First-principles data

## reaction Ru(C2H5)Cp(CO)2* + O* → Ru(C2H5)Cp(CO)* + CO2* on Ru(0001)
harmonic transition-state theory on rev-vdW-DF2 results
remark: this method missed its lab check on barriers; the saddle is only one stage's, and another may be higher; DFT didn't follow the whole path
log10 of the site-normalized forward rate constant in s⁻¹ at unit coverages, 200 °C: -4.1
log10 of the site-normalized forward rate constant in s⁻¹ at unit coverages, 300 °C: -1.2
log10 of the site-normalized forward rate constant in s⁻¹ at unit coverages, 400 °C: 0.9
log₁₀(k_−1/s⁻¹), reverse step, per site with θ = 1 for each reacting adsorbate, T = 300 °C: 5.2

## cyclo[CCH2CH2CHCHCH2CH2CH]* → cyclo[CCH2CH2CHCHCHCH2CH]* + H* on θ-CuAl2(001) with Al termination
harmonic transition-state theory on r²SCAN+rVV10//rev-vdW-DF2 results
remark: the same calculation in rev-vdW-DF2 missed its lab check on barriers
log10 of the forward rate coefficient in s⁻¹ at 200 °C: 0.1
log10 of the forward rate coefficient in s⁻¹ at 300 °C: 2.3
log10 of the forward rate coefficient in s⁻¹ at 400 °C: 3.9
log₁₀(k_−1/s⁻¹), reverse step, per site with θ = 1 for each reacting adsorbate, T = 300 °C: 5.5

## reaction Ir(Cp)* + H* → Ir* + CpH* on Al/Ir-terminated IrAl(110)
harmonic transition-state theory on RPBE//rev-vdW-DF2 results
remark: only an estimate, as no saddle converged
log10 of the site-normalized forward rate constant in s⁻¹ at unit coverages, 200 °C: -22.8
log10 of the site-normalized forward rate constant in s⁻¹ at unit coverages, 300 °C: -17.0
log10 of the site-normalized forward rate constant in s⁻¹ at unit coverages, 400 °C: -12.9
log₁₀(k_−1/s⁻¹), reverse step, per site with θ = 1 for each reacting adsorbate, T = 300 °C: -3.2

## decomposition of surface-bound SiICH3 to surface-bound CH3 and SiI on silicon-terminated NbSi2(10-12)
harmonic transition-state theory on r²SCAN+rVV10//rev-vdW-DF2 results
remark: the same calculation in rev-vdW-DF2 missed its lab check on barriers; the surface itself rearranges
log10 of the forward rate coefficient in s⁻¹ at 200 °C: 0.5
log10 of the forward rate coefficient in s⁻¹ at 300 °C: 2.5
log10 of the forward rate coefficient in s⁻¹ at 400 °C: 3.9

## CH4(ads) → CH3(ads) + H(ads) on Rh(111) at a CHC precoverage of 4.0 nm⁻², 1.01 nm² cell
harmonic transition-state theory on r²SCAN+rVV10//rev-vdW-DF2 results
remark: the same calculation in rev-vdW-DF2 missed its lab check on clean surfaces' barriers; the surface itself rearranges; the layer rearranges into a lower form than its reference; the slab's lower magnetic state isn't used
log10 of the forward rate coefficient in s⁻¹ at 200 °C: 3.9
log10 of the forward rate coefficient in s⁻¹ at 300 °C: 5.0
log10 of the forward rate coefficient in s⁻¹ at 400 °C: 5.7
log₁₀(k_−1/s⁻¹), reverse step, per site with θ = 1 for each reacting adsorbate, T = 300 °C: 7.6
log10 γ (reaction probability per gas-phase collision with the surface, no blocking by the layer, 300 °C): -5.5

## *AlH(CH3)2 + *RuCl2(CO)3 → *AlH(CH3)2Cl + *RuCl(CO)3 on Al-terminated RuAl(100)
harmonic transition-state theory on optB88-vdW//rev-vdW-DF2 results
remark: the same calculation in rev-vdW-DF2 missed its lab check on barriers; close to its periodic image, so may depend on the cell's size; only an estimate, as no saddle converged
log10 of the site-normalized forward rate constant in s⁻¹ at unit coverages, 200 °C: 11.4
log10 of the site-normalized forward rate constant in s⁻¹ at unit coverages, 300 °C: 11.8
log10 of the site-normalized forward rate constant in s⁻¹ at unit coverages, 400 °C: 12.0
log₁₀(k_−1/s⁻¹), reverse step, per site with θ = 1 for each reacting adsorbate, T = 300 °C: 6.8

## surface dissociation step CH3* + * → CH2* + H* on Al/Ni-terminated NiAl(110)
harmonic transition-state theory on rev-vdW-DF2 results
remark: this method missed its lab check on barriers
log10 of the forward rate coefficient in s⁻¹ at 200 °C: 5.1
log10 of the forward rate coefficient in s⁻¹ at 300 °C: 6.5
log10 of the forward rate coefficient in s⁻¹ at 400 °C: 7.5
log₁₀(k_−1/s⁻¹), reverse step, per site with θ = 1 for each reacting adsorbate, T = 300 °C: 8.8

## reaction Ir(hfac)(CO)2* + H* → Ir(CO)2* + Hhfac* on Ir(111), Hhfac: hexafluoroacetylacetone (enol), hfac: hexafluoroacetylacetonate
harmonic transition-state theory on rev-vdW-DF2 results
remark: this method missed its lab check on barriers; the saddle is only one stage's, and another may be higher; DFT didn't follow the whole path
log10 of the site-normalized forward rate constant in s⁻¹ at unit coverages, 200 °C: 2.8
log10 of the site-normalized forward rate constant in s⁻¹ at unit coverages, 300 °C: 4.6
log10 of the site-normalized forward rate constant in s⁻¹ at unit coverages, 400 °C: 5.8
log₁₀(k_−1/s⁻¹), reverse step, per site with θ = 1 for each reacting adsorbate, T = 300 °C: 5.9